First-principles data

Calculations on MnRhCoAl in F4̄3m with PBEsol yield a Poisson's ratio (Hill) of 0.286, a speed of sound (longitudinal, polycrystalline) of 6.523 km s⁻¹, a transverse acoustic velocity vT in polycrystalline form of 3.570 km s⁻¹ and a Debye temperature derived from elastic moduli of 514.0 K.
With AM05, we obtain for rock-salt SrO in Fm-3m a Poisson's ratio (Hill) of 0.226, a speed of sound (longitudinal, polycrystalline) of 5.900 km s⁻¹, a transverse acoustic velocity vT in polycrystalline form of 3.512 km s⁻¹ and a Debye temperature derived from elastic moduli of 449.6 K. In the lab, it shows a Poisson's ratio of 0.21 (cubic, polycrystal, 293 K), a longitudinal speed of sound of 5.761 km/s (240 K, Hill average of single-crystal elastic constants), a transverse speed of sound of 3.43 km/s (rock salt, polycrystal) and a Debye temperature of 438.5 K (rock salt, 296 K, from elastic constants, Hill average of single-crystal elastic constants, ultrasonic pulse).
With r²SCAN, we obtain for Mn₂Rh₂Co₂AlGa in P4̄m2 (superlattice with 1/1 periodicity) a Poisson's ratio (Hill) of 0.263, a speed of sound (longitudinal, polycrystalline) of 5.830 km s⁻¹, a transverse acoustic velocity vT in polycrystalline form of 3.308 km s⁻¹ and a Debye temperature derived from elastic moduli of 469.4 K.